r2SCAN meta-GGA run on Cu3PSe4 (Pmn2_1), (100) surface plane, CuPSe2-terminated, with Cu2Se2 beneath, from the bulk band edges finished: conduction band minimum below the vacuum level = 5.1 eV
r²SCAN+rVV10 run on Ge3As2P (C2/m), (20-1) surface plane, P-terminated, with 2 As beneath, from the bulk band edges finished: conduction band minimum below the vacuum level = 4.2 eV
HSE06 hybrid DFT run on W2AgLaO8 (C2/m), (110) surface plane, O-terminated, with O and LaAgO2 beneath, from the bulk band edges finished: conduction band minimum below the vacuum level = 2.8 eV
HSE06 hybrid DFT run on BeCdGe2As4 (I-4), (100) surface, ending in half a plane of As over As, from the bulk band edges finished: conduction band minimum below the vacuum level = 4.1 eV
r²SCAN+rVV10 run on InGeS3 (C2/m), (100) surface, ending in S over S and InGe, from the bulk band edges finished: conduction band minimum below the vacuum level = 4.9 eV
r2SCAN meta-GGA run on Zn2MgSe3 (Cc), (010) surface plane, MgZnSe2-terminated, with MgZnSe2 beneath, from the bulk band edges finished: conduction band minimum below the vacuum level = 3.8 eV
HSE06 hybrid DFT run on Ba2Ge2Te5 (Pna21), (100) surface, ending in Te over Ge and Te, from the bulk band edges finished: conduction band minimum below the vacuum level = 3.9 eV
HSE06 hybrid DFT run on Al2SrSiS6 (C2/c), (021) surface plane, Al-terminated, with AlS4 beneath, from the bulk band edges finished: conduction band minimum below the vacuum level = 3.0 eV
r²SCAN+rVV10 run on UO2Br (Cmcm), (010) surface plane, Br-terminated, with UO beneath, from the bulk band edges finished: conduction band minimum below the vacuum level = 5.8 eV
HSE06 hybrid DFT run on LiSr3IrO6 (C2/c), (110) surface, ending in Sr over O, from the bulk band edges finished: conduction band minimum below the vacuum level = 1.5 eV
r2SCAN meta-GGA run on ordered Ge0.75Si0.25 (P-4m2), (101) surface plane, terminated by half a plane of Ge, with GeSi beneath, from the bulk band edges finished: conduction band minimum below the vacuum level = 4.3 eV
r²SCAN+rVV10 run on ZrSe2S (P2_1/m), (100) surface plane, Se-terminated, with Zr beneath, from the bulk band edges finished: conduction band minimum below the vacuum level = 4.7 eV